Computed values

Q: What does DFT (PBE) give for rhombohedral WTiCV (R3m, #160)?
A: The density of states within about 0.2 eV of the Fermi level is 0.777 states/eV per atom and the mean Fermi velocity is 2.299 10⁵ m/s.

Q: What does r²SCAN+rVV10 give for trigonal HfTiPtSe₆ (P3m1, #156)?
A: The density of states within about 0.2 eV of the Fermi level is 0.172 states/eV per atom.

Q: What does DFT (PBEsol) give for rutile WO₂ (remark: doubtful)?
A: The density of states within about 0.2 eV of the Fermi level is 0.266 states/eV per atom.

Q: What does revPBE give for trigonal GaAl (P3̄m1, #164) (+3.6% biaxial strain in the (0001) plane)?
A: The density of states within about 0.2 eV of the Fermi level is 0.383 states/eV per atom.

Task: estimate the r2SCAN meta-GGA result for cubic TaRu₃ (Pm3̄m, #221).
Answer: density of states within about 0.2 eV of the Fermi level 1.057 states/eV per atom, mean Fermi velocity 5.067 10⁵ m/s, shear modulus (Hill average) 136.6 GPa, Young's modulus (Hill average) 355.9 GPa, elastic constant C11 418.3 GPa and elastic constant C12 241.9 GPa

Q: What does revTPSS give for monoclinic ScTaSb₂Cl₂ (P2/m, #10)?
A: The density of states within about 0.2 eV of the Fermi level is 0.475 states/eV per atom.

Q: What does DFT (PBE) give for GdRh3B (Pm-3m)?
A: The density of states within about 0.2 eV of the Fermi level is 0.684 states/eV per atom, the spin polarisation near the Fermi level is 0.91 % and the largest spin moment on one atom is 7.043 μB.

Q: What does DFT (PBE) give for tetragonal La₂CoO₄ (I4/mmm, #139) (-1% biaxial strain in the (110) plane)?
A: The density of states within about 0.2 eV of the Fermi level is 0.377 states/eV per atom, the spin polarisation near the Fermi level is -65.12 %, the largest spin moment on one atom is 1.439 μB, the energy relative to the unstrained cell is 1.916 meV/atom and the mean in-plane stress, positive in tension is -2.211 GPa.
In experiments on unstrained La2CoO4 (phase not stated), the ordered moment is 2.9 μB (single crystal, for Co, same in both magnetic phases, not corrected for zero-point reduction, neutron diffraction).